First-principles data

Formula & System & Functional & Remark & C 1s binding energy shift relative to C bonded to 3 H and C in gas-phase Hacac (1.50 Å from its heavy neighbor) [eV] \\
\hline
low-cristobalite SiO$_{2}$ (101) facet terminated by single silanols at 4.9/nm² & C atom (in a molecule with no bond to the surface; bonded to 3 H and C; one of 2 alike) of intact adsorbed acetylacetone (enol), θ = 0.61 nm⁻² & HSE06 ΔSCF on r²SCAN+rVV10 geometries & not checked against measurements & -0.03 \\